- GaAlP2 (P63mc), carriers: holes: a thermal average over PBEsol's bands (fitted to HSE06's, with spin-orbit coupling) holes' conductivity mass on HSE06's bands 0.875 mₑ